First-principles data

| Formula | Space group | Functional | Average of the 8 shortest interatomic distances from the W site [Å] |
|---|---|---|---|
| monoclinic WCoNi2Si8 | P2/m | PBE | 2.523 |
| monoclinic WNbMo2 | P2/m | PBEsol | 2.741 |
| monoclinic TiW7 | P2/m | r²SCAN | 2.745 |